Calculated properties

Formula  Space group  Case  Functional  Result
MgB$_{4}$N$_{4}$  P-3m1, #164  -  HSE06 hybrid DFT  calculated smallest valence-to-conduction band separation at the same k-point 5.02 eV
BaMg$_{2}$P$_{2}$  I4/mmm, #139  compare: structure  DFT-LDA  DFT-LDA atomic volume 22.56 Å³ per atom; LDA formation energy -0.958 eV per atom
V2AuGe  Pmmn  -  r2SCAN meta-GGA  magnetic moment 0.00 μB per atom
Ti$_{4}$Mn$_{2}$InSn  P-4m2, #115  (113) slab  r2SCAN meta-GGA  vacuum work function 4.10 eV
Fe3TeI4  P213  -  r²SCAN+U+rVV10  mass per unit volume 4.63 g cm⁻³; E$_{hull}$ (compound itself excluded from the hull) 96 meV/atom
Ni$_{2}$Cu$_{3}$Bi$_{3}$  P3, #143  -  r²SCAN+rVV10  largest atomic magnetic moment 0.83 Bohr magnetons; spin polarization ratio at the Fermi energy (absolute value) 42 %
Sr2Fe2O5  Pbcm  -  r²SCAN+U  shear modulus 57 GPa; Young modulus 149 GPa
GeV$_{2}$O$_{7}$  Cmmm, #65  -  r²SCAN+rVV10  average volume per atom 10.9 Å³ per atom